Computed values

compound & space group & method & remark & result \\
\hline
Sc4Ag2HgAl & R-3m & HSE06 & doubtful: differences from other cells or methods may come from unequal k-meshes, smearings or other settings & shear modulus (VRH average) 35.81 GPa; E_Hill 94.15 GPa; elastic constant C11 151.7 GPa; elastic constant C12 59.26 GPa; elastic constant C13 43.29 GPa; elastic constant C33 167.0 GPa \\
Al7N5P2 & R3m & PET-OMat-S (machine-learned potential) & - & shear modulus (VRH average) 76.37 GPa; E_Hill 192.7 GPa; elastic constant C11 226.0 GPa; elastic constant C12 66.78 GPa; elastic constant C13 79.67 GPa; elastic constant C33 328.7 GPa \\
Pt5Ag & Cmmm & SevenNet-l3i5 (machine-learned potential) & - & shear modulus (VRH average) 49.82 GPa; E_Hill 138.7 GPa; νH 0.392; longitudinal sound velocity vl (polycrystalline) 3.868 km/s; aggregate shear-wave velocity VS 1.631 km/s; Debye characteristic temperature from elastic data 217.9 K \\
Cu2HgIn2S5 & Cm & MACE-MPA-0 (machine-learned potential) & - & shear modulus (VRH average) 20.35 GPa; E_Hill 54.61 GPa; νH 0.342; longitudinal sound velocity vl (polycrystalline) 4.040 km/s; aggregate shear-wave velocity VS 1.980 km/s; Debye characteristic temperature from elastic data 232.9 K \\
Ti2Fe7 & Fmmm & EAM (force field) & - & shear modulus (VRH average) 68.37 GPa; E_Hill 180.5 GPa; νH 0.320; longitudinal sound velocity vl (polycrystalline) 6.086 km/s; aggregate shear-wave velocity VS 3.133 km/s; Debye characteristic temperature from elastic data 445.5 K \\
LaCoNb2O7Br & P4/mmm & PET-OMat-S (machine-learned potential) & - & shear modulus (VRH average) 46.82 GPa; E_Hill 125.6 GPa; elastic constant C11 234.4 GPa; elastic constant C12 37.55 GPa; elastic constant C13 101.4 GPa; elastic constant C33 259.9 GPa \\
ZrNbPd12Sb2 & I4/mmm & PET-OMat-S (machine-learned potential) & - & shear modulus (VRH average) 49.75 GPa; E_Hill 134.5 GPa; elastic constant C11 191.7 GPa; elastic constant C12 129.6 GPa; elastic constant C13 127.1 GPa; elastic constant C33 212.4 GPa \\
Zr4Au & C2/m & PET-OMAD-S (machine-learned potential) & - & shear modulus (VRH average) 23.41 GPa; E_Hill 64.97 GPa; νH 0.387; longitudinal sound velocity vl (polycrystalline) 3.788 km/s; aggregate shear-wave velocity VS 1.624 km/s; Debye characteristic temperature from elastic data 198.0 K \\